Calculated properties

DFT-r2SCAN predicts that the (210) surface of CrNiP (space group Pnma) (ending in P over Cr) has a tensile surface stress τ averaged over in-plane directions of 1.9 N/m.
DFT-r2SCAN predicts that the tetragonal MgGa2SnN4 (110) surface (space group I-42m, No. 121) (MgSnN2-terminated, with Ga2N2 beneath and, on the other side, Ga2N2-terminated, with MgSnN2 beneath) has a surface energy γ̄ (mean of top and bottom surfaces) of 1.86 J/m², an occupied surface-state level above the bulk VBM of 0.28 eV, an unoccupied surface-state position below the conduction band edge of 0.15 eV and a mean surface stress (fxx + fyy)/2 (tension positive) of -0.3 N/m.
DFT-HSE06 predicts that the monoclinic Sr(SCN)2 (100) surface (space group C2/c, No. 15) (S-terminated, with C beneath, from the bulk band edges) has an electron affinity χ of 2.31 eV.
r²SCAN+rVV10 with HSE06 band edges predicts that a selenium monovacancy (VSe) in hexagonal ordered WSe0.5S1.5 (space group P-6m2, No. 187) (in the growth regime where the defect forms most readily) has a defect formation energy E^f for a mid-gap Fermi level of 1.61 eV.
r²SCAN with HSE06 band edges predicts that a strontium monovacancy (VSr) in monoclinic Sr9Cu2Zn4O14 (space group C2/m, No. 12) (4i, frac. coords. 0.19 0 0.07, growth conditions minimizing the defect's E_form) (remark: further charges may be stable) has a defect formation energy E^f for a mid-gap Fermi level of 1.90 eV.
DFT-HSE06 predicts that the barium–titanium complex (BaHf–TiHf) in baddeleyite-type HfO2 (remark: the host may rearrange around Ba_Hf–Ti_Hf(0); shallow levels aren't counted) has a highest stable charge state of 0 e.
r²SCAN with HSE06 band edges gives carbon replacing nitrogen (CN) in orthorhombic Sr2TaN3 (space group Cmc2_1, No. 36) (Wyckoff site 4a, x = 0, y = 0.39, z = 0.13) a (1+/0) charge transition level above the VBM of 0.20 eV, a donor ionization energy (1+/0) of 3.09 eV, an acceptor ionization energy (0/1-) of 1.48 eV and a (0/1-) charge transition level below the CBM of 1.81 eV.
DFT-r2SCAN predicts that O migration by the interstitial mechanism in Nb (space group Im-3m) (bcc) has an energy barrier for three-dimensional migration of 1.12 eV.
DFT-r2SCAN predicts that the hexagonal SrHgSn (10-10) surface (space group P6_3mc, No. 186) (terminated by a half layer of Sr, with HgSn beneath) has a tensile surface stress τ averaged over in-plane directions of 0.3 N/m.
r²SCAN+rVV10 predicts that the triclinic C2H6K3O8P (100) surface (space group P-1, No. 2) (terminated by a half layer of O, with H beneath) has an out-of-plane displacement of outer oxygen atoms (positive away from the slab centre) of -0.91 angstrom.
r²SCAN+rVV10 predicts that the triclinic Cs3InP2 (001) surface (space group P-1, No. 2) (Cs-terminated, with Cs and Cs beneath, from the bulk band edges) has an electron affinity χ of 0.80 eV.
DFT-r2SCAN gives a neutral rhenium monovacancy (VRe) in orthorhombic Ho2ReC2 (space group Pnma, No. 62) (rhenium chemical potential at its upper limit) a formation enthalpy of 3.65 eV.